Crystal, Space group, Theory, Result
Sr2ScSbO6, "C2/m, No. 12", HSE06, ΔH_f -2.78 eV per atom
Pt3Ru3GeSi2, "P-62m, No. 189", PET-OMAD-S (machine-learned potential), ΔH_f -0.32 eV per atom
ScAlWO6, P-31c, r2SCAN+D3(BJ), static k value 34.6
SrCaMgAsSb, "Cmc21, No. 36", DD-RSH-CAM, calculated smallest direct gap 1.799 eV